Ba₂GeSe₄ (Ama2) (-2.4% biaxial strain parallel to (001), zero out-of-plane strain) was studied in HSE06, where its theoretical min. direct gap equals 2.830 eV.
Within rev-vdW-DF2, HZO (HfZrO₄) (Pmn2₁) (-3% [100] uniaxial strain) is found to have a theoretical min. direct gap of 2.771 eV.
CsMgAgTe2 (Cmme) was studied in optPBE-vdW, where its theoretical min. direct gap equals 2.376 eV.
Sc2InAlN4 (R3m) (+2.25% biaxial strain in the (0001) plane, other dimensions held) was studied in HSE06, where its theoretical min. direct gap equals 2.898 eV.